Simulation summary

## dissociation of gas-phase ZnCl<sub>2</sub>(OH<sub>2</sub>) on electron capture into neutral Cl and a loose fragment complex of overall formula ZnCl(OH<sub>2</sub>)⁻
B2GP-PLYP-D3(BJ)//ωB97X-D3(BJ) results
remark: not checked against measurements
thermochemical threshold energy at 0 K: 2.32 eV

## GaHCl⁻ + Cl dissociation channel of electron attachment to an isolated GaHCl<sub>2</sub> molecule
ωB97M-V//ωB97X-D3(BJ) results
remark: not checked against measurements
thermochemical threshold energy at 0 K: 2.33 eV

## the gas-phase ion-pair formation e⁻ + CF3CH2OH → CF3⁻ + CH2OH⁺ + e⁻, parent molecule: 2,2,2-trifluoroethanol
PBE0-D3(BJ)//ωB97X-D3(BJ) results
remark: not checked against measurements
thermochemical threshold energy at 0 K: 10.04 eV

## dissociative electron attachment to gas-phase AsH<sub>2</sub>(SiH<sub>3</sub>) forming SiH<sub>3</sub>⁻ and AsH<sub>2</sub>
r2SCAN-D4//ωB97X-D3(BJ) results
remark: not checked against measurements
thermochemical threshold energy at 0 K: 1.35 eV

## GeHF<sub>2</sub>⁻ + F dissociation channel of electron attachment to an isolated GeHF<sub>3</sub> molecule
r2SCAN-D4//ωB97X-D3(BJ) results
remark: not checked against measurements
thermochemical threshold energy at 0 K: 2.86 eV

## electron-induced cleavage of a free Ir(SiH<sub>3</sub>)(CO) molecule into neutral Ir(CO), the SiH<sub>3</sub>⁺ fragment ion and 2 outgoing electrons
PBE0-D3(BJ)//ωB97X-D3(BJ) results
remark: not checked against measurements; includes a large, rough spin-orbit shift
thermochemical threshold energy at 0 K: 11.04 eV

## gas-phase dissociative ionization e⁻ + InMe2(CH2Ph) → InMe2⁺ + CH2Ph + 2 e⁻
ωB97M-V//ωB97X-D3(BJ) results
remark: not checked against measurements
thermochemical threshold energy at 0 K: 8.09 eV

## gas-phase ion-pair formation e⁻ + Sb(iPr)Cl2 → SbCl2⁻ + iPr⁺ + e⁻
ωB97M-V//ωB97X-D3(BJ) results
remark: not checked against measurements; a ground state's spin is unsure
thermochemical threshold energy at 0 K: 7.63 eV

## gas-phase dissociative ionization e⁻ + SiCpCl → SiCl⁺ + Cp + 2 e⁻
CCSD(T)//ωB97X-D3(BJ) results
remark: not checked against measurements
thermochemical threshold energy at 0 K: 10.46 eV

## gas-phase dissociative ionization e⁻ + YCl2(OiPr) → YCl2⁺ + OiPr + 2 e⁻
r2SCAN-D4//ωB97X-D3(BJ) results
remark: not checked against measurements
thermochemical threshold energy at 0 K: 11.46 eV

## loss of Br⁻ from FeOBr on gas-phase electron attachment to leave neutral FeO
B2GP-PLYP-D3(BJ)//ωB97X-D3(BJ) results
remark: not checked against measurements; the double hybrid and the other functionals disagree
thermochemical threshold energy at 0 K: 0.88 eV

## gas-phase dissociative electron attachment e⁻ + AcOnBu → CH3C(O)OCH2 + nPr⁻, parent molecule: butyl acetate
PBE0-D3(BJ)//ωB97X-D3(BJ) results
remark: not checked against measurements; a structure keeps a stray imaginary mode
thermochemical threshold energy at 0 K: 3.78 eV

## gas-phase ion-pair formation e⁻ + Pd(hfac) → Pd⁺ + hfac⁻ + e⁻, hfac: hexafluoroacetylacetonato
ωB97M-V//ωB97X-D3(BJ) results
remark: not checked against measurements
thermochemical threshold energy at 0 K: 7.07 eV

## the gas-phase ion-pair formation e⁻ + NiClBr → NiBr⁺ + Cl⁻ + e⁻
B2GP-PLYP-D3(BJ)//ωB97X-D3(BJ) results
remark: not checked against measurements; a ground state's spin is unsure
thermochemical threshold energy at 0 K: 9.23 eV

## ion-pair production in the gas phase (e + ReO<sub>2</sub> → ReO⁺ + O⁻ + e)
CCSD(T)//ωB97X-D3(BJ) results
remark: not checked against measurements; a ground state's spin is unsure
thermochemical threshold energy at 0 K: 13.80 eV

## gas-phase dissociative electron attachment e⁻ + Al(acac) → Al⁻ + acac, acac: acetylacetonato
B2GP-PLYP-D3(BJ)//ωB97X-D3(BJ) results
remark: not checked against measurements
thermochemical threshold energy at 0 K: 4.94 eV

## the gas-phase ion-pair formation e⁻ + CoOF2 → CoOF⁺ + F⁻ + e⁻
B2GP-PLYP-D3(BJ)//ωB97X-D3(BJ) results
remark: not checked against measurements; a ground state's spin is unsure
thermochemical threshold energy at 0 K: 11.80 eV

## gas-phase ion-pair formation e⁻ + Rh(C5Me5)(CO)2 → Rh(C5Me5)(CO)⁻ + CO⁺ + e⁻
B2GP-PLYP-D3(BJ)//ωB97X-D3(BJ) results
remark: not checked against measurements
thermochemical threshold energy at 0 K: 15.19 eV

## gas-phase dissociative ionization e⁻ + TeMe(NHMe) → TeMe + NHMe⁺ (rearranged) + 2 e⁻
B2GP-PLYP-D3(BJ)//ωB97X-D3(BJ) results
remark: not checked against measurements
thermochemical threshold energy at 0 K: 7.87 eV

## gas-phase ion-pair formation e⁻ + GaMe3(PMe3) → GaMe3⁻ + PMe3⁺ + e⁻
ωB97M-V//ωB97X-D3(BJ) results
remark: not checked against measurements
thermochemical threshold energy at 0 K: 8.70 eV

## RuBr⁻ + O dissociation channel of electron attachment to an isolated RuOBr molecule
CCSD(T)//ωB97X-D3(BJ) results
remark: not checked against measurements; some of this molecule's thresholds have a large triples correction; a ground state's spin is unsure
thermochemical threshold energy at 0 K: 3.17 eV

## gas-phase dipolar dissociation e⁻ + AlH<sub>3</sub>(OH<sub>2</sub>) → AlH<sub>3</sub>⁻ + H<sub>2</sub>O⁺ + e⁻
PBE0-D3(BJ)//ωB97X-D3(BJ) results
remark: not checked against measurements
thermochemical threshold energy at 0 K: 12.67 eV

## gas-phase ion-pair formation e⁻ + HfI(NMe2) → Hf(NMe2)⁺ + I⁻ + e⁻
B2GP-PLYP-D3(BJ)//ωB97X-D3(BJ) results
remark: not checked against measurements
thermochemical threshold energy at 0 K: 6.73 eV

## ion-pair production in the gas phase (e + GeH<sub>2</sub>Cl<sub>2</sub> → GeHCl<sub>2</sub>⁺ + H⁻ + e)
r2SCAN-D4//ωB97X-D3(BJ) results
remark: not checked against measurements
thermochemical threshold energy at 0 K: 10.87 eV